DFT results

| compound | symmetry | theory | D(E) averaged from about 0.4 eV below to about 0.4 eV above EF [states/eV per atom] |
|---|---|---|---|
| PtS₂ | Pnnm | HSE06 | 0.203 |